At the r2SCAN+rVV10 level, a surface In atom (bonded to 5 O, and to N of the adsorbate; 1.1 Å below the adsorbate-free surface's top heavy atom; one of 2 alike) beside the adsorbed product of the step O-H* + Ti(NMe2)4 → O-Ti(NMe2)3* + HNMe2 on hydroxylated (111) surface of bixbyite-type In2O3 with a bridging OH coverage of 3.4 nm⁻² (coverage 0.56 per nm²) (remark: the product may have lower forms) shows a length of the shortest indium–oxygen bond of 2.13 Å, a largest bonded In–O distance of 2.41 Å and an In(surface)-N(adsorbate) bond distance of 2.42 Å.